Computed values

crystal, space group, case, functional, remark, result
quartz (SiO₂), P3₂21, "substitutional P impurity at the Si site next to a substitutional S impurity at the O site (P_Si–S_O), charge state +1", DFT (r2SCAN), -, QTAIM charge of a single Si atom 3.3 Å away from the defect centre 3.23 e; QTAIM charge of a single O atom 3.4 Å away from the defect centre -1.61 e; QTAIM charge of a single O atom 3.5 Å away from the defect centre -1.61 e; average Bader charge of 2 O atoms 3.6 Å from the defect center -1.62 e; QTAIM charge of a single Si atom 3.6 Å away from the defect centre 3.23 e; average Bader charge of 2 O atoms 3.8 Å from the defect center -1.62 e
4H-SiC, -, "substitutional vanadium impurity at the Si site, 4H, Si(k) site, q = +1, defect concentration 1×10²⁰ cm⁻³, T = 300 K, RTA, free-carrier scattering neglected", r²SCAN + T-matrix and Boltzmann transport, this method missed its lab check on dopants that give free carriers; the defect's scattering is probably a little low, vibrational frequency below which modes carry 50% of the phonon heat flux 3.5 THz; MFP at the 50% point of the phonon thermal conductivity accumulation function 1100 nm
InGaZnO₄ in a low-density amorphous state at 5.24 g/cm³, -, "O atom (bonded to 2 In and 2 Ga; 2.88 Å from the defect) at an O vacancy (charge 0; the missing O was bonded to 2 In and 2 Zn; nearest metals In at 1.5 Å, Zn at 2.3 Å, In at 2.3 Å, Zn at 3.3 Å and Ga at 3.4 Å)", LAK on r²SCAN geometries, such values missed their lab check; a learned potential made the glass, ¹⁷O quadrupole coupling constant (C_Q) 2.66 MHz
the reaction BF* → B* + F* on Ir(211), -, -, harmonic transition-state theory on optB88-vdW//rev-vdW-DF2, "the same calculation in rev-vdW-DF2 missed its lab check on barriers; the barrier may be too low, as DFT didn't follow the whole path", "log10 of the forward rate constant in s⁻¹ at 200 °C -5.0; log10 of the forward rate constant in s⁻¹ at 300 °C -2.0; log10 of the forward rate constant in s⁻¹ at 400 °C 0.2; log10 kb (s⁻¹ per site, unit coverages) at 300 °C 6.6"
"H-transfer step from adsorbed CH₃CNHC to the Ru(0001) surface, CH₃CNHC* → CH₃CNC* + H*", -, -, harmonic transition-state theory on rev-vdW-DF2, this method missed its lab check on barriers, "log10 of the forward rate constant in s⁻¹ at 200 °C 2.6; log10 of the forward rate constant in s⁻¹ at 300 °C 4.5; log10 of the forward rate constant in s⁻¹ at 400 °C 5.8; log10 kb (s⁻¹ per site, unit coverages) at 300 °C 1.8"
rutile TiO2 with 1 Be for Ti and 2 Sb for Ti in 8 formula units, -, "lowest arrangement found, stress-free, space group P1, the ideal rutile cell's axes a ≤ b, single domain at 0 K and fixed strain", DFT (LDA), "the same calculation in r2SCAN+rVV10 missed its lab check; the rutile cell is partly reconstructed; the cell is polar, so this may be a frozen ferroelectric's response; undoped rutile TiO2 comes out much too soft", mean zero-frequency dielectric permittivity ε(0) 35.1; static dielectric constant ε0 in the a direction 32.4; zero-frequency dielectric constant for E ∥ b 37.4; static εr along c 35.6
O vacancy near the interface in HfO₂/SiO₂/Si(001), -, "lower Si(001)/a-SiO₂ interface (interface 4), 0.9 Å into the a-SiO₂, site bonded to 2 Si", hybrid DFT (HSE06), one site in one model; one charge is only metastable; not converged with the cell's size; this method missed its lab check; includes rebonding, configuration-coordinate difference ΔQ between the +2 and 0 charge states 15.7 amu^½ Å
the reaction CH2CC* → CHCC* + H* on Si-terminated IrSi(011) (axes b < a < c), -, -, harmonic transition-state theory on rev-vdW-DF2, this method missed its lab check on barriers, "log10 of the forward rate constant in s⁻¹ at 200 °C 1.5; log10 of the forward rate constant in s⁻¹ at 300 °C 3.5; log10 of the forward rate constant in s⁻¹ at 400 °C 5.0; log10 kb (s⁻¹ per site, unit coverages) at 300 °C 6.3"
GaN(0001) surface with hydrogen adatoms, -, "reaction GaCH3(g) + H* → GaH(CH3)* (insertion in a surface bond) at a surface Ga atom, H adatoms at 0.75 per surface atom, 1.05 nm² cell", r²SCAN+rVV10, not checked against measurements, "adsorption energy prior to reaction, negative for binding -2.50 eV"
amorphous In-Ga-Zn oxide (In:Ga:Zn = 5:1:6), -, "Zn atom (bonded to 4 O; 1.91 Å from the defect) at an O vacancy (charge +2; the missing O was bonded to 2 In and 2 Zn; nearest metals Zn at 1.9 Å, In at 2.2 Å, In at 2.3 Å, Zn at 2.6 Å and Ga at 3.2 Å)", HSE06 on r²SCAN geometries, such values missed their lab check; a learned potential made the glass, ⁶⁷Zn quadrupole coupling C_Q (eQV_zz/h) 19.2 MHz
non-crystalline In-Zn oxide of metal composition In:Zn = 1:2, -, "In atom (bonded to 5 O and 1 H; to 6 O without the defect; 2.16 Å from the defect) at an O vacancy holding one H (charge -1; as H on metal; the missing O was bonded to 4 In; nearest metals In at 1.9 Å, In at 2.2 Å, In at 2.3 Å, In at 2.7 Å and Zn at 2.9 Å)", DFT (r2SCAN), "such values missed their lab check, which had only other elements; a learned potential made the glass; it may ionize in a larger cell; metals trap two of the electrons, and in HSE06 such forms are almost never as stable as charge +1", indium-115 quadrupolar coupling C_Q 217 MHz; asymmetry parameter η of the electric field gradient tensor 0.60
gas-phase dissociative ionization e⁻ + CH2=NH → CH2 + NH⁺ + 2 e⁻, -, parent molecule: methanimine, PBE0-D3(BJ)//ωB97X-D3(BJ), a ground state's spin is unsure, thermodynamic threshold energy at 0 K 20.23 eV